DFT results

r²SCAN-D4//ωB97X-D3(BJ) predicts that gaseous Mo(C2H5)2Cl2 (remark: the singlet is spin-contaminated, so the true gap may be twice this) has an energy of the singlet relative to the triplet of 45.8 kJ/mol.